{"compound": "a-SiO₂ with CH₃ bonded to surface Si at 4.1 groups/nm²", "system": "Cl atom (bonded to Hf; Cl-Hf 2.40 Å; one of 2 alike) of intact adsorbed HfCl4, 0.69 nm⁻² coverage", "method": "r²SCAN on r²SCAN+rVV10 geometries", "remark": "one small patch, and a learned potential made the glass; at best metastable, as a reacted form is lower", "ground-state Bader charge of Cl [e]": -0.65, "Bader charge on Cl in the core-hole state, including the charge of the hole [e]": 0.07, "extra electrons in the adsorbate's Bader volumes with the core hole relative to the ground state (overestimate of charge transfer)": 0.09}
{"compound": "pristine β-Si₃N₄(0001)", "system": "Cl atom (bonded to Si, and to Si of the surface; Cl-Si 2.28 Å, Cl-surface Si 2.28 Å) of intact adsorbed SiCl4, 0.67 nm⁻² coverage", "method": "r²SCAN on r²SCAN+rVV10 geometries", "remark": "the surface is metastable, as it has a lower form; at best metastable, as a reacted form is lower", "ground-state Bader charge of Cl [e]": -0.72, "Bader charge on Cl in the core-hole state, including the charge of the hole [e]": -0.05, "extra electrons in the adsorbate's Bader volumes with the core hole relative to the ground state (overestimate of charge transfer)": 0.27}
{"compound": "amorphous Al2O3 with 7.2 OH per nm²", "system": "Cl atom (bonded to Si; Cl-Si 2.21 Å; one of 2 alike) of intact adsorbed Si2Cl6, coverage 0.90 per nm²", "method": "r²SCAN on r²SCAN+rVV10 geometries", "remark": "one small patch, and a learned potential made the glass; the surface is metastable, as it has a lower form; a bond of the surface opens", "ground-state Bader charge of Cl [e]": -0.74, "Bader charge on Cl in the core-hole state, including the charge of the hole [e]": 0.01, "extra electrons in the adsorbate's Bader volumes with the core hole relative to the ground state (overestimate of charge transfer)": 0.10, "spread of the Cl 2p3/2 initial-state shifts across like atoms (highest minus lowest) [eV]": 0.19}
{"compound": "O-precovered Ru(0001) (0.25 ML, hcp sites, 2×2)", "system": "Cl atom (in Cl3OW; bonded to W, and to Ru of the surface; one of 2 alike) of reacted WOCl4 (split into Cl3OW (on O and Ru) and Cl (on Ru)), 0.99 nm⁻² coverage", "method": "r²SCAN on r²SCAN+rVV10 geometries", "remark": "other products may be lower", "ground-state Bader charge of Cl [e]": -0.50, "Bader charge on Cl in the core-hole state, including the charge of the hole [e]": 0.01, "extra electrons in the adsorbate's Bader volumes with the core hole relative to the ground state (overestimate of charge transfer)": 0.67, "spread of the Cl 2p3/2 initial-state shifts across like atoms (highest minus lowest) [eV]": 0.06}
{"compound": "clean (010) face of orthorhombic NiSi (Pnma, shortest axis b)", "system": "Cl atom (bonded to Si of the surface) of reacted SiCl2 (split into ClSi (on Ni and Si) and Cl (on Si)), 0.89 nm⁻² coverage", "method": "r²SCAN on r²SCAN+rVV10 geometries", "remark": "the thin slab distorts; the surface is metastable, as it has a lower form; other products may be lower", "ground-state Bader charge of Cl [e]": -0.76, "Bader charge on Cl in the core-hole state, including the charge of the hole [e]": -0.08, "extra electrons in the adsorbate's Bader volumes with the core hole relative to the ground state (overestimate of charge transfer)": 0.44}
{"compound": "Mo(110) (clean surface)", "system": "Cl atom (in Cl3MoO; bonded to Mo, and to 3 Mo of the surface) of the adsorbed product of the step MoOCl4 → MoOCl3* + Cl*, 0.89 nm⁻² coverage", "method": "r²SCAN on r²SCAN+rVV10 geometries", "remark": "the product may have lower forms", "ground-state Bader charge of Cl [e]": -0.66, "Bader charge on Cl in the core-hole state, including the charge of the hole [e]": -0.13, "extra electrons in the adsorbate's Bader volumes with the core hole relative to the ground state (overestimate of charge transfer)": 0.61}
{"compound": "hydroxylated monoclinic HfO₂ (1̄11) facet with 2.3 terminal OH and 2.3 μ-OH groups per nm²", "system": "Cl atom (bonded to Hf, and to Hf of the surface; accepting an H bond from O; one of 2 alike) of intact adsorbed HfCl4, 0.76 nm⁻² coverage", "method": "r²SCAN on r²SCAN+rVV10 geometries", "remark": "partly dissociated, with a bond stretched by over 18%; at best metastable, as a reacted form is lower; a bond of the surface opens", "ground-state Bader charge of Cl [e]": -0.70, "Bader charge on Cl in the core-hole state, including the charge of the hole [e]": 0.01, "extra electrons in the adsorbate's Bader volumes with the core hole relative to the ground state (overestimate of charge transfer)": 0.21, "spread of the Cl 2p3/2 initial-state shifts across like atoms (highest minus lowest) [eV]": 0.05}
{"compound": "Cl/Si(100)-(2×1) (1 ML, one Cl per dimer atom)", "system": "surface Cl atom (bonded to Si of the adsorbate; 2.8 Å above the adsorbate-free surface's top heavy atom) beside reacted SiH2I2 (split into ClH2ISi (with Cl from the slab, with no bond to the surface) and I (on Si)), 0.85 nm⁻² coverage", "method": "r²SCAN on r²SCAN+rVV10 geometries", "remark": "other products may be lower", "ground-state Bader charge of Cl [e]": -0.75, "Bader charge on Cl in the core-hole state, including the charge of the hole [e]": 0.02}